Calculated properties

reaction Ti(CH3)2(Cp)* → Ti(CH3)2* + (Cp)* on Si-terminated C54-TiSi2(111) / r2SCAN+rVV10//rev-vdW-DF2 (remark: the same calculation in rev-vdW-DF2 missed its lab check; the path may rise further; only an estimate, as no saddle converged) / activation barrier from the adsorbed reactant 1.19 eV
electron-impact fragmentation of SiFCl₃ gas into the cation SiCl₃⁺ and the atomic anion F⁻ / CCSD(T)//ωB97X-D3(BJ) (remark: not checked against measurements) / thermochemical threshold energy at 0 K 11.16 eV
clean (110) surface of RuAl, C atom (in C2H6FSi; bonded to 3 H and Si; one of 2 alike) of reacted SiMe3F (split into C2H6FSi (on Ru) and CH3 (on Ru)), adsorbed at a surface density of 1.00 × 10¹⁴ per cm² / PBEsol ΔSCF on r2SCAN+rVV10 geometries (remark: not checked against measurements; other products may be lower) / core-level C 1s binding-energy shift (relative to C bonded to 3 H and Si in gaseous SiMe3F, after adding the adsorbate-free surface's work function) -1.67 eV
TiN(111)/orthorhombic Hf₀.₅Zr₀.₅O₂/TiN(111) heterostructure with one O atom replaced by N, distance to the outermost electrode plane 1.4 Å, interface 2, neighbours: 2 Hf, 3 Ti, sheet density 6.3×10¹³ cm⁻² / r2SCAN (remark: one site in one model; not checked against measurements) / formation energy at the electrode's Fermi level (against N2 molecules and O2 molecules) 1.98 eV
the reaction cyclo[C(C(CH)(CH2))CCHC(CH2)CHCH]* → cyclo[C(C(C)(CH2))CCHC(CH2)CHCH]* + H* on Ru(10-15) / rev-vdW-DF2 / C-H distance in the transition state (breaking bond) 1.48 Å / magnitude of the transition state's imaginary frequency (rigid slab) 719 cm-1 / net Bader charge on the adsorbate in the transition state -1.44 e / zero-point correction to the forward barrier -0.18 eV
adsorbate-free Cu (111) facet, I atom (bonded to Hf, and to 3 Cu of the surface; one of 2 alike) of intact adsorbed HfI4, adsorbed at a surface density of 1.14 × 10¹⁴ per cm² / PBEsol ΔSCF on r2SCAN+rVV10 geometries (remark: its lab check passed, but had no case like this) / core-level I 3d5/2 binding energy (from the Fermi level, calibrated to one measured line) 619.87 eV
gas-phase dissociative ionization e⁻ + MoCpH(CO) → MoCpH + CO⁺ + 2 e⁻ / B2GP-PLYP-D3(BJ)//ωB97X-D3(BJ) (remark: not checked against measurements; a ground state's spin is unsure) / thermochemical threshold energy at 0 K 16.06 eV
reduced-density amorphous InGaZnO₄ (ρ = 5.24 g cm⁻³), In atom (bonded to 6 O; 2.63 Å from the defect) at interstitial H (charge +1; as a hydroxyl; nearest metals In at 2.4 Å, In at 2.6 Å, Ga at 2.9 Å, Ga at 3.0 Å and Zn at 3.2 Å) / r2SCAN (remark: such values missed their lab check, which had only other elements; a learned potential made the glass) / quadrupole coupling C_Q of ¹¹⁵In -246 MHz / field-gradient asymmetry η 0.79